{"formula": "polar orthorhombic ZrO2 with Ce substituting for 6.25% of the cations", "case": "biaxially strained (-3%) (111) film, one Zr30Ce2O64 special quasi-random supercell, monodomain state, direction 1 the long axis and direction 3 the polar axis, with P measured from fluorite", "xc": "PBEsol", "remark": "not checked against measurements", "piezoelectric strain coefficient d33,f of a clamped thin film, normal to the film plane [pm/V]": -6.69}
{"formula": "substitutional nitrogen impurity (N_O) in amorphous In2O3", "case": "at an O site with original In–O bond lengths of 2.12, 2.15, 2.17 and 2.47 Å", "xc": "HSE06 (relaxed in HSE06)", "remark": "a learned potential made the glass; not checked against measurements, and a related check on crystals missed; one site in one model", "charge-state transition level (0/-) under the CBM [eV]": 0.47, "charge-state transition level (0/-) referenced to the VBM [eV]": 1.63}